With r2SCAN+rVV10, we obtain for glassy Pb-Nb-Bi-O (cation ratio Pb:Nb:Bi = 38:32:30) (remark: a learned potential made the glass) a mass density (ρ) of 6.98 g/cm³.